According to HSE06 hybrid DFT, K$_2$ZnTiSe$_4$ (space group No. 82) has a calculated bandgap of 2.29 eV.
According to HSE06 hybrid DFT, Ag$_3$RuO$_4$ (space group No. 91) has a calculated bandgap of 1.56 eV.
According to HSE06 hybrid DFT, RbGdMgTe3 (space group Cmcm) has a calculated bandgap of 2.37 eV.
According to HSE06 hybrid DFT, Ca$_2$YRhO$_6$ (space group No. 14) has a calculated bandgap of 0.85 eV.
At the HSE06 hybrid DFT level, CuScOSe (space group No. 17) shows a calculated bandgap of 2.08 eV.
According to HSE06 hybrid DFT, K$_2$LaPmTe$_4$ (space group No. 10) (remark: 4f levels left out) has a calculated bandgap of 2.01 eV.
At the HSE06 hybrid DFT level, CsNd$_2$CuS$_4$ (space group No. 63) (remark: 4f levels left out) shows a calculated bandgap of 1.79 eV.
According to r2SCAN meta-GGA, La$_2$Pd$_3$Cu$_2$ (space group No. 63) has a calculated bandgap of 0.00 eV.